DFT results

Formula & Space group & Theory & Result \\
\hline
LaPdAu2Zn2 & Cmmm & r2SCAN meta-GGA & ratio of absorption cross-section to particle volume for a small sphere suspended in water at wavelengths of 400 to 700 nm 25 μm²/μm³; ratio of absorption cross-section to particle volume for a small sphere suspended in water at wavelengths of 700 to 1350 nm 4.7 μm²/μm³ \\
NbRh2Au intermetallic & Pmmn & r2SCAN meta-GGA & unscreened Drude plasma energy 3.73 eV; minimum Drude plasma frequency over polarization directions 3.06 eV; first (lowest) plasmon energy 12.73 eV; opaque-surface solar absorptance α_sol 39 %; fraction of daylight transmitted by a 10-nm-thick film 14 %; spectral extent of optical hyperbolicity 0.00 eV \\
TlBiSnS3 & P21/m & HSE06 hybrid DFT & calculated lowest direct bandgap 1.38 eV; calculated E_g (with SOC) 0.94 eV; calculated lowest direct energy gap with spin–orbit effects 1.06 eV \\
Cu2 O24 P6 Ti3 W1 & P1 & r2SCAN+U & average QTAIM charge of Cu 0.79 e; average QTAIM charge of Ti 2.51 e; average QTAIM charge of W 2.69 e; average QTAIM charge of P 3.91 e; average QTAIM charge of O -1.47 e \\
Na2Li3CoO4 (sodium lithium cobalt oxide) & Pnnm & HSE06 hybrid DFT & magnitude of the largest Co magnetic moment within atomic spheres 2.85 μ_B; magnitude of the largest O magnetic moment within atomic spheres 0.21 μ_B \\
B2 Mn1 O6 Sr2 & R-3m & r2SCAN+U & avg. spin mag. moment per Mn (own + induced) 5 μ_B \\
Gd1 Li1 Po2 & R-3m & r2SCAN+rVV10 & energy above hull (E_hull) 0.0 meV/atom; crystal binding energy relative to isolated atoms 3.92 eV/atom; density ρ 7.80 g/cm³; ΔE_f with SOC -1.121 eV/atom \\
TiNbSe4 (titanium niobium selenide) & C2/m & r2SCAN+rVV10 & average QTAIM charge of Ti 1.66 e; average QTAIM charge of Nb 1.66 e; average QTAIM charge of Se -0.83 e \\
C26H22MnN12 & P-1 & r2SCAN+rVV10 & site-projected magnetic moment of Mn 4.17 μ_B \\
Sr2IrZn2 intermetallic & C2/m & r2SCAN meta-GGA & minimum iridium–zinc bond distance d_min 2.51 Å; minimum strontium–zinc bond distance d_min 3.12 Å \\
Ba6 O1 Sb3 & Cmc2_1 & r2SCAN+rVV10 & number of 5p electrons per barium atom in filled states 5.9; occupied Ba 5p band center relative to the Fermi level -14.47 eV; number of 5s electrons per antimony atom in filled states 1.8; occupied Sb 5s band center relative to the Fermi level -8.81 eV; number of 5p electrons per antimony atom in filled states 4.8; occupied Sb 5p band center relative to the Fermi level -1.99 eV \\
Ca3Pd7In2 intermetallic & R-3m & r2SCAN meta-GGA & ratio of absorption cross-section to particle volume for a small sphere suspended in water at wavelengths of 400 to 700 nm 22 μm²/μm³; ratio of absorption cross-section to particle volume for a small sphere suspended in water at wavelengths of 700 to 1350 nm 5.3 μm²/μm³ \\
CaMgRh intermetallic & Imma & r2SCAN meta-GGA & Ca 3d contribution to N(E_F) in states per eV per Ca atom 0.34; Rh 4d contribution to N(E_F) in states per eV per Rh atom 0.41 \\
TiNbMnFe intermetallic & P4mm & r2SCAN meta-GGA & CIE 1976 lightness 82; CIELAB a* -1; color parameter b* 1; CIELAB chroma C* 1 \\
Cs3Ag2CdBr9 (cesium silver cadmium bromide) & P-3m1 & r2SCAN+rVV10 & Bader volume averaged over Cs sites 37.5 Å³; Bader volume averaged over Ag sites 17.0 Å³; Bader volume averaged over Cd sites 16.5 Å³; Bader volume averaged over Br sites 34.8 Å³ \\
C16H12Br2CuN2O2 & P-1 & r2SCAN+rVV10 & V/N 10.6 Å^3/atom \\